Simulation summary

[DFT-PBEsol] 3-atom Mo cluster on Mo(110), with half a layer of O in threefold hollows (2×1), lowest-energy motif found, surface reactions not excluded (remark: the same calculation in r2SCAN+rVV10 missed its lab check; it reacts with the surface, and a lower structure may well be missing): −E_form per atom of the adsorbed cluster, relative to isolated adatoms (positive = stable) = 1.27 eV, E_form per atom (vs. bulk metal) = 0.99 eV, cohesive energy per atom of the adsorbed cluster, including its bonding to the surface, vs. free atoms (positive = bound) = 6.13 eV